Calculated properties

| Crystal | System | Functional | Remark | Result |
|---|---|---|---|---|
| an O vacancy near the interface of orthorhombic HfO2(100) on amorphous SiO2 | 1.9 Å into the amorphous SiO2 from interface 1, total charge 0, reaction: Si-Si + H2O → Si-OH + H-Si | r²SCAN + transition-state theory with a kT/h prefactor | one path at one site in one model; the bonds that change differ from those named; not checked against measurements | log10 of the zero-point-corrected forward rate per second (at 125 °C) -12.9; log10 of the zero-point-corrected forward rate per second (at 400 °C) -2.1; log10 of the zero-point-corrected reverse rate per second (at 125 °C) -7.8; log10 of the zero-point-corrected reverse rate per second (at 400 °C) 0.9 |
| wz-AlN:Ca,Si with 16.7% Ca and 16.7% Si as percentages of all cation sites | (0001) layer, +2% biaxial strain, one quasi-random Al32Ca8Si8N48 structure, lowest polarization-inversion path found with no constraint on the path, 48 formula units | HSE06 on r²SCAN+rVV10 geometries | not checked against measurements | switching barrier 66.5 meV per formula unit |
| (101) surface of α-cristobalite SiO2 with 4.9 Q³ silanols/nm² | band of the Hf-Cl stretch of Cl bonded to Hf (one mode per cell) at the reacting site after the step Zn-O-H* + HfCl4 → Zn-O-HfCl3* + HCl (earlier: ZnMe2 binds at O-H and loses Me as CH4, then H2O replaces the grafted group's Me with OH, releasing CH4), in-plane cell area of 1.6 nm² | DFT (PBEsol) | not checked against measurements; the product may have lower forms; less sure, as it couples to atoms that were held | infrared intensity (per cell, field normal to the surface) 0.8 km/mol |
| distorted, bare (100) slab of cubic TaN | surface Ta atom (bonded to 5 N, and to Si of the adsorbate; 0.5 Å below the adsorbate-free surface's top heavy atom) beside intact adsorbed SiHCl3, 0.65 nm⁻² coverage | r²SCAN+rVV10 | the thin slab distorts; the surface is metastable, as it has a lower form; partly dissociated, with a bond stretched by over 18%; at best metastable, as a reacted form is lower | shortest bond length Ta-N 2.14 Å; longest bond length Ta-N 2.44 Å; bond length Ta-Si (to the adsorbate) 2.72 Å |
| zinc-blende CdTe | As_{Te}-P_{Te} pair, charge +2, atom: As with 1 P at 2.34 Å, 2 Cd at 2.65 to 2.85 Å and 1 Te at 2.71 Å, part of the defect | PBEsol ΔSCF on r²SCAN geometries | such values missed their lab check; less sure, as charge may have moved towards the hole | core-level As 3d binding-energy shift (relative to As on Te's site at charge -1) 1.99 eV |
| an O vacancy near the interface of amorphous SiO2 on rutile SnO2(101) | 1.9 Å into the rutile SnO2 from interface 1, total charge 0, reaction: the O vacancy + H2 → 2 H on its cations | r²SCAN + harmonic transition-state theory | one path at one site in one model; the H2 is bound to the site; only H's modes are counted, with one too many at the saddle; no tunnelling; not checked against measurements | kinetic isotope effect on the forward rate, hydrogen over deuterium (at 125 °C) 1.6; kinetic isotope effect on the forward rate, hydrogen over deuterium (at 400 °C) 1.3; kinetic isotope effect on the reverse rate, hydrogen over deuterium (at 125 °C) 0.9; kinetic isotope effect on the reverse rate, hydrogen over deuterium (at 400 °C) 0.9 |
| HCHO* → HCO* + H* on Rh(111) with 2.5 Me-amd per nm² | 1.57 nm² cell, Me-amd: N,N'-dimethylacetamidinate | r²SCAN+rVV10//rev-vdW-DF2 | the same calculation in rev-vdW-DF2 missed its lab check on clean surfaces' barriers; the slab's lower magnetic state isn't used | activation barrier from the adsorbed reactant 0.07 eV; reverse activation barrier from the separately adsorbed products 0.68 eV |
| non-crystalline Si3N4 with surface concentrations [NH2] = 4.3 nm⁻² and [NH] = 4.3 nm⁻² | etch step (*N)2(*NH)Si(NH2) + HF(g) → (*N)(*NH)SiF(NH2) + *NH (HF breaking the Si-N back bond (to *N), with a neighbouring group of the surface as the proton's relay), scission of the 1.85 Å bond at the Si with starting Si-N bonds of 1.71, 1.71, 1.81 and 1.85 Å, in-plane cell area 1.16 nm² | HSE06-D3(BJ)//r²SCAN+rVV10 | r2SCAN+rVV10 missed its lab check on barriers; a higher saddle may lie on the way; its edge-sharing tetrahedra may be unusually reactive; one patch of a glass that a learned potential made; one site of one small amorphous model; the saddle covers only a later part of the step; the surface is metastable, as it has a lower form | activation barrier (from an intermediate) 1.02 eV; transition-state energy (relative to the separated reactants) 0.15 eV |
| bare TiN(100) | Si atom (bonded to 3 O and C, and to N of the surface) of intact adsorbed Si(nPr)(OMe)3, coverage 0.56 per nm² | RPBE ΔSCF on r²SCAN+rVV10 geometries | not checked against measurements; the hole is probably overscreened in this small cell | core-level Si 2p3/2 binding-energy shift (relative to Si bonded to 3 O and C in gaseous Si(nPr)(OMe)3, after adding the adsorbate-free surface's work function) -1.84 eV |
| the gas-phase dissociative ionization e⁻ + Pt(CO)3(py) → Pt(CO)2(py)⁺ + CO + 2 e⁻ | py: pyridine | B2GP-PLYP-D3(BJ)//ωB97X-D3(BJ) | not checked against measurements | thermochemical threshold energy at 0 K 7.89 eV |
| one nitrogen atom introduced into the amorphous Ru72B28 structure | single periodic cell, energetically preferred site, surrounded by Ru at 1.95, 1.99, 1.99, 2.02, 2.15 Å, static energies without ZPE | PBEsol on rescaled r²SCAN geometries | not checked against measurements; a most stable site has a host atom moved to another place, and a lower one may have been missed; a learned potential made the glass | solution energy at the most stable site (per atom, from N2 gas) -0.06 eV |
| SiO2 on (1-100) 4H-SiC | added C atom (bonded to 2 O at 1.26 to 1.27 Å and 1 Si at 1.90 Å; 1.1 Å into the amorphous SiO2 from the interface) at interstitial C (charge 0; 1.1 Å into the amorphous SiO2 from the interface) in a stack | hybrid DFT (HSE06) | one small model of the interface | intrinsic-atomic-orbital (IAO) charge of C (ground state) 0.32 e |
| the gas-phase ligand exchange ZrCl4 + In(CH3)3 → Zr(CH3)Cl3 + In(CH3)2Cl | - | CCSD(T)//ωB97X-D3(BJ) | not checked against measurements | reaction enthalpy at 298 K 27.1 kJ/mol |
| monoclinic ZrO2 | Mo_{Zr}, global-minimum configuration found for each charge state | DD-r²SCAN | not checked against measurements | transition level above valence band (+1/0) 2.92 eV; pressure coefficient of the transition level's height above the valence band (+1/0) 14 meV/GPa; pressure coefficient of the transition level's depth below the conduction band (+1/0) -12 meV/GPa |
| (0001)-oriented α-Al2O3 with its surface hydroxylated to 15.3 bridging OH per nm² | C atom (in C8H17Cu2N2; bonded to H, N and 2 C; one of 2 alike) of the adsorbed product of the step O-H* + [Cu(iPr-amd)]2 → O-Cu2(iPr-amd)* + HiPr-amd (iPr-amd = N,N'-diisopropylacetamidinato), 0.73 nm⁻² coverage | r²SCAN ΔSCF on r²SCAN+rVV10 geometries | its lab check passed, but had no case like this; the product may have lower forms | core-level C 1s binding energy (from the vacuum level of the adsorbate-free surface, calibrated to one measured line) 290.29 eV |
| surface decomposition of AlH2(acac)* to AlH(acac)* + H* on Pt(111) | acac: acetylacetonate | rev-vdW-DF2 | this method missed its lab check; the saddle is mainly another motion than the bond's breaking | activation barrier from the adsorbed reactant 0.06 eV; energy of the transition state relative to the gas-phase reactant -0.25 eV |